Simulation summary

Formula; Symmetry; Method; Elastic Debye temperature θD [K]
Rb2AgAuH6; I4/mmm; WC; 198.7
Mg3Be3Se5Te; P3m1; DFT-r2SCAN; 303.3